[RPBE//rev-vdW-DF2] cyclo[CH2CH2CHCHCH] adsorbed on Ni(111) (remark: the same calculation in rev-vdW-DF2 missed its lab check): formation energy (reference species: CH4(g), H2(g)) = 5.96 eV
[r2SCAN+rVV10] Si(110):H (one H per top Si atom) after 4.8 nm⁻² of the H is displaced by F, 1.25 nm² surface cell: avg. Bader partial charge, added F on 1 Si = -0.88 e, d(F-Si), mean for added F bonded to 1 Si = 1.615 Å
[r2SCAN on r2SCAN+rVV10 geometries] α-cristobalite SiO2(101) with 4.9 Q³ silanols/nm², surface Si atom (bonded to 3 O, and to C of the adsorbate; 1.4 Å below the adsorbate-free surface's top heavy atom) beside reacted CF2 (turned into CHF2O (with OH from the slab, on Si)), adsorbate coverage of 0.61 per nm² (remark: other products may be lower): ground-state q_Bader(Si) = 3.13 e, Bader charge on Si in the core-hole state, including the charge of the hole = 3.03 e
[optB88-vdW//r2SCAN+rVV10] Cu2O(100) with a bridging OH density of 5.6 nm⁻², as a model of the native oxide on Cu, (2,4-dimethylpentadienyl)(ethylcyclopentadienyl)ruthenium adsorbed, 1.43 nm² supercell (remark: not checked against measurements; crowded by its periodic images): molecular adsorption energy (negative if bound) = -1.18 eV
[optB88-vdW//rev-vdW-DF2] NH2 adsorbed on Ru(10-15), surface cell area 1.35 nm² (remark: a forced packing, past saturation): mean reaction energy per adsorbate for forming the adlayer from NH3(g) and H2(g), at 16.2 nm⁻² = 0.09 eV
[optB88-vdW//rev-vdW-DF2] Ti(NH)Br3* → TiNBr3* + H* on N/Ti-terminated TiN(100) (remark: this method puts whole depositions too far uphill): energy of reaction with all species adsorbed separately = 0.91 eV
[r2SCAN meta-GGA] silicon at the Σ7 (321)[-111] symmetric tilt grain boundary in fcc rhodium, most compressed Rh substitutional site, solute coverage 1/0.81 nm⁻² (remark: this method missed its lab check): energy change on moving the solute from a substitutional site in bulk Rh to the segregation site = -0.06 eV
[HSE06 (relaxed in HSE06)] an interstitial O2 molecule in amorphous In-Ga-Zn oxide (In:Ga:Zn = 1:1:2), at a site beside a void where it rests at charge 0 as a triplet O2 molecule, with O bonded to no metal, and O bonded to Zn at 2.46 Å, Fermi level at the conduction band minimum, against O2 gas (remark: a learned potential made the glass; not checked against measurements, and a related check on crystals missed; without dispersion; one site in one model): energy required to form the defect in charge state 0 = 0.73 eV, energy required to form the defect in charge state -1 = 0.32 eV, energy required to form the defect in charge state -2 = -0.03 eV
[r2SCAN+rVV10] wurtzite GaN with Hf on 18.8% of the cation sites and compensating vacancies on 6.25% of the cation sites, stress-free, one quasi-random Ga36Hf9N48 cell, uniform polarization reversal through the layered hexagonal structure: anion switching displacement relative to the cations (mean) = 1.107 Å, effective charge of an anion over its travel = -2.95 e
[GGA-PBEsol] wurtzite-type Ga0.75Sc0.25N with charge-balanced vacancy concentrations of 4.17% on the cation sublattice and 4.17% on the N sublattice, fully relaxed Ga34Sc12N46 supercell, one special quasi-random structure: a-axis lattice constant = 3.244 Å, lattice parameter c = 5.220 Å
[CCSD(T)//ωB97X-D3(BJ)] RuO2I⁺ formation from gas-phase RuO2I2 (e⁻ + RuO2I2 → RuO2I⁺ + I + 2e⁻) (remark: not checked against measurements; some of this molecule's thresholds have a large triples correction; includes a large, rough spin-orbit shift; a ground state's spin is unsure): Eth (thermochemical, 0 K) = 11.30 eV
[HSE06 hybrid DFT] InGaZnO4 in No. 10, N_O, cations ordered, O site, first shell of 2 Ga + 2 Zn with mean distance 1.99 Å, m_tot = 2 μB at q = +1 and 1 μB at q = 0, metastable (not lowest-energy) state at q = 0 (remark: one charge is never the lowest (negative U)): (+/0) CTL above the VBM = 0.79 eV, (+/0) CTL below the CBM = 2.23 eV